Simulation summary

r²SCAN run on Mg3BaGe2 (No. 12) finished: bulk modulus = 44 GPa